{"compound": "SrNbNO2", "space_group": "Ima2", "method": "PET-OMAD-S (machine-learned potential)", "volume per atom [Å3/atom]": 13}
{"compound": "FeRh3Al2", "space_group": "P4/mmm", "system": "-1.5% uniaxial strain along [100]", "method": "PBEsol+SOC", "density of states N(E) averaged over approximately EF ± 0.2 eV [states/eV per atom]": 0.515, "maximum spin magnetic moment on a single atom [μB]": 3.118, "maximum absolute local orbital moment [μB]": 0.065}
{"compound": "ZrRuAg2", "space_group": "I4/mmm", "method": "SevenNet-l3i5 (machine-learned potential)", "lowest zone-center optical phonon frequency (negative if imaginary) [cm^-1]": 53.45}
{"compound": "NbNi2Si2", "space_group": "P4/mbm", "method": "DFT-HSE06", "density of states N(E) averaged over approximately EF ± 0.2 eV [states/eV per atom]": 0.425}
{"compound": "Ti2VGe6", "space_group": "C222", "method": "DFT-PBEsol", "E_f [eV atom⁻¹]": -0.4}
{"compound": "ScGa2AlN4", "space_group": "Amm2", "system": "+1.5% uniaxial strain along [100]", "method": "evGW0@r²SCAN", "computed Eg [eV]": 3.8}
{"compound": "Ba2CaAl", "space_group": "P4/mmm", "system": "on the lattice of Sr2CaAl", "method": "DFT-PBEsol", "c-axis resistivity–mean free path product [10⁻¹⁶ Ω m²]": 69.04}
{"compound": "ZrNi6Al", "space_group": "P4/mmm", "system": "at 4 GPa", "method": "DFT-PBEsol", "lowest zone-center optical phonon frequency (negative if imaginary) [cm^-1]": 148.4}
{"compound": "PdCu6Ge", "space_group": "P-6m2", "method": "DFT-PBEsol", "computed Eg [eV]": 0.0}
{"compound": "SnGe2Si2", "space_group": "Imm2", "method": "DFT-r2SCAN", "lowest zone-center optical phonon frequency (negative if imaginary) [cm^-1]": 56.27}
{"compound": "SrAg5", "space_group": "P6/mmm", "method": "HISS", "remark": "without LO-TO splitting", "ω_max(Γ) [cm^-1]": 172}
{"compound": "B4PBiSb2", "space_group": "R3m", "method": "rSCAN", "computed Eg [eV]": 0.3}
{"compound": "Ag4SnSb", "space_group": "P4/mmm", "system": "+1.5% biaxial strain in the (110) plane", "method": "r²SCAN+SOC", "density of states N(E) averaged over approximately EF ± 0.2 eV [states/eV per atom]": 0.335, "average in-plane stress (tensile positive) [GPa]": 1.102}
{"compound": "BaSnZr2O6", "space_group": "Imm2", "method": "DFT-PBEsol", "mean high-frequency relative permittivity": 5.505, "mean long-wavelength refractive index": 2.346, "lowest zone-center optical phonon frequency (negative if imaginary) [cm^-1]": 17.18}
{"compound": "SrIn5Pd2", "space_group": "Immm", "method": "DFT-r2SCAN", "volume per atom [Å3/atom]": 24}
{"compound": "Ta6C5", "space_group": "C2/m", "system": "+1% biaxial strain in the (001) plane", "method": "r²SCAN+SOC", "density of states N(E) averaged over approximately EF ± 0.4 eV [states/eV per atom]": 0.313, "energy relative to the unstrained structure [meV/atom]": 3.910, "average in-plane stress (tensile positive) [GPa]": 5.210}
{"compound": "Tl2Ga2S3Te", "space_group": "P3m1", "system": "at 1 GPa", "method": "HSE06+D3(BJ)", "computed direct band gap [eV]": 0.714}
{"compound": "Ca4Sn2TeSe5", "space_group": "C2/m", "method": "DFT-r2SCAN", "volume per atom [Å3/atom]": 28}
{"compound": "Cs2AuI", "space_group": "R-3m", "method": "WC", "remark": "doubtful", "directionally averaged hole effective mass (harmonic mean) [m0]": 1.757}
{"compound": "CoFePt2", "space_group": "I-4m2", "method": "TM", "remark": "not the ground state", "E_f [eV atom⁻¹]": -0.1}
{"compound": "Pd6In3Ti2Ga", "space_group": "Cmmm", "method": "DFT-PBEsol", "density of states N(E) averaged over approximately EF ± 0.4 eV [states/eV per atom]": 0.507, "shear modulus (VRH average) [GPa]": 44.13, "modulus of elasticity (Hill average) [GPa]": 120.5, "Poisson's ratio (Voigt–Reuss–Hill average)": 0.365, "longitudinal sound speed in the polycrystalline material [km/s]": 4.585, "polycrystalline shear wave velocity [km/s]": 2.113}
{"compound": "BaKAuF6", "space_group": "C2", "method": "DFT-PBEsol", "remark": "doubtful: it relaxed to a cell whose proportions differ from the given one's by over 8%", "volume per atom [Å3/atom]": 19}
{"compound": "ScAsO3", "space_group": "R3m", "method": "DFT (LDA)", "volume per atom [Å3/atom]": 14}
{"compound": "ZrAuAg2", "space_group": "I-4m2", "method": "r²SCAN+SOC", "volume per atom [Å3/atom]": 18}